Calculated properties

compound & space group & case & theory & remark & formation energy from the elements [eV per atom] & measured \\
\hline
Fe$_3$Co & P4/mmm, no. 123 & - & DFT (PBE) & - & -0.05 & - \\
Cu$_6$ZnGe & P$\bar{6}$m2, no. 187 & - & MS2 & doubtful: it includes the strain energy of another functional's geometry & -0.06 & - \\
lutetium pyrosilicate & Fd$\bar{3}$m, no. 227 & - & rSCAN & doubtful: it includes the strain energy of another functional's geometry & -3.42 & - \\
Ba2Sc4ZrTiO12 & Pm & - & MACE-MPA-0 (machine-learned potential) & - & -3.30 & - \\
SrMgBr4 & R-3m & - & DFT (PBE) & - & -1.71 & - \\
Heusler MnCu$_2$In & - & - & DFT (PBE) & - & 0.07 & - \\
Cd$_2$SSe & R$\bar{3}$m, no. 166 & - & RPBE & doubtful: it includes the strain energy of another functional's geometry & -0.47 & - \\
Ti$_2$VCN$_2$ & P$\bar{3}$m1, no. 164 & - & SevenNet-0 (machine-learned potential) & - & -1.25 & - \\
Ni3Pd & P63/mmc & - & DFT (PBE) & - & 0.05 & - \\
MgHgTe10 & C2/m & - & DFT (PBE) & - & -0.03 & - \\
Pd$_9$In$_2$Sn & P$\bar{3}$m1, no. 164 & - & PET-OMat-S (machine-learned potential) & - & -0.47 & - \\
AgSe & Cccm & - & SCAN & doubtful: it includes the strain energy of another functional's geometry & -0.02 & - \\
SrFe2HfO6 & R3 & - & DFT (PBE) & - & -2.26 & - \\
SnGeSi10 & Cm & - & DFT (r2SCAN) & - & 0.07 & - \\
Pb2SrIrO6 & Fm-3m & - & MACE-MPA-0 (machine-learned potential) & - & -1.35 & - \\
Zn6SeS2Te3 & P31m & - & PET-OMat-S (machine-learned potential) & - & -0.57 & - \\
MnRu$_{11}$C$_4$ & Amm2, no. 38 & - & DFT (PBE) & - & 0.28 & - \\
Ni2Ge & Pnma & - & PET-OMat-S (machine-learned potential) & - & -0.30 & formation enthalpy -111 kJ/mol \\
Sr$_2$TiZrO$_6$ & P4/mmm, no. 123 & - & DFT (PBEsol) & - & -3.30 & - \\
TiSnPtSe6 & Cm & - & PBE+D3(BJ) & - & -0.59 & - \\
Ag$_3$Cu$_2$PdSn$_2$ & R3m, no. 160 & - & DFT (PBEsol) & - & -0.02 & - \\
SnMoS$_4$ & - & 2D sheet & MACE-MPA-0 (machine-learned potential) & - & -0.33 & - \\
SrCaHf$_2$O$_6$ & P4/mmm, no. 123 & - & PBE+rVV10L & doubtful: it includes the strain energy of another functional's geometry & -3.39 & - \\
TiSi2O6 & C222 & - & DFT (PBE) & - & -2.87 & - \\
Nb3Ta3Al2 & R32 & - & DFT (LDA) & doubtful: it includes the strain energy of another functional's geometry & -0.14 & - \\
Ca$_3$ZnF$_8$ & Cmmm, no. 65 & - & DFT (PBE) & doubtful: it includes the strain energy of another functional's geometry & -3.56 & - \\
WTaIrPt & Pmm2, no. 25 & - & PW91 & doubtful: it includes the strain energy of another functional's geometry & -0.40 & - \\
cubic perovskite lead metastannate & Pm$\bar{3}$m, no. 221 & - & DFT (PBE) & - & -1.28 & - \\
GeSi$_7$ & Cm, no. 8 & starting from the P1 structure & DFT (LDA) & doubtful: it includes the strain energy of another functional's geometry & 0.01 & - \\
LuFeB3P & Pbam & - & DFT (PBE) & - & -0.33 & - \\
Ba$_3$WS$_6$ & Fm$\bar{3}$m, no. 225 & - & DFT (PBE) & - & -1.24 & - \\
InGaN2 & P3m1 & - & PET-OMAD-S+D3(BJ) (machine-learned potential) & - & -0.30 & - \\